Calculated properties

Si(110), with one F on each top Si atom, etch step (*Si)(*SiF)2SiF + MeOH(g) → (*Si)(*SiF)2Si(OCH3) + HF(g) (MeOH replacing F), 1.25 nm² cell / HSE06-D3(BJ)//r2SCAN+rVV10 with a ωB97M-V cluster correction (remark: not checked against measurements) / adsorption energy E_ads before reaction (negative = exothermic): -0.50 eV / E(separated products) − E(separated reactants): 0.09 eV / adsorbed product complex energy with respect to the isolated reactants: 0.21 eV / E_des of the gaseous product: -0.13 eV